Crystal & Symmetry & Theory & Remark & Formation energy [eV/atom] & expt. \\
\hline
Na2LaYS4 & #119 & PBEsol & - & -1.8 & - \\
SnCd3Se4 & #13 & OFR2 & doubtful: it includes the strain energy of another functional's geometry & -0.5 & - \\
AgKIn2O2 & #8 & MACE-MPA-0 (machine-learned potential) & - & -1.0 & - \\
HgPb2SnTe4 & #10 & r2SCAN+rVV10+SOC & doubtful: it includes the strain energy of another functional's geometry & -0.3 & - \\
BeHg2ZnTe4 & #160 & r2SCAN & - & -0.3 & - \\
AgInSeS & R3m & HSE06 & - & -0.4 & - \\
MgIr2S6 & #65 & MACE-MPA-0 (machine-learned potential) & - & -0.2 & - \\
VMn & #74 & PBEsol & - & -0.2 & - \\
In2BiSb & #115 & rSCAN & doubtful: it includes the strain energy of another functional's geometry & -0.2 & - \\
BaAg2Si & #194 & r2SCAN & - & -0.2 & - \\
Mn3NiAl4 & #12 & SCAN+rVV10 & doubtful: it includes the strain energy of another functional's geometry & -0.4 & - \\
B2 uranium antimonide & - & SevenNet-l3i5 (machine-learned potential) & - & -0.2 & USb (Fm-3m): formation enthalpy -139 kJ/mol (298.15 K, direct reaction calorimetry) \\
SnGe2S4Te2 & Cm & rVV10 & - & -0.2 & - \\
In6AlGaPtO8 & #216 & r2SCAN & - & -1.8 & - \\
ScHfP2 & #166 & RPA@r2SCAN & doubtful: it includes the strain energy of another functional's geometry & -1.5 & - \\
La2GeBr2 & #166 & rVV10 & - & -1.7 & - \\